Computed values

Ti-Ru-Rh-Al compound Ti₂Ru₃RhAl₂ (No. 119) | r2SCAN+SOC | density of states within about 0.2 eV of the Fermi level 0.462 states/eV per atom
V-Au compound VAu₅ (No. 10), (001) in-plane biaxial strain of -0.75% | SevenNet-l3i5 (machine-learned potential) | volume 17.5 Å³ per atom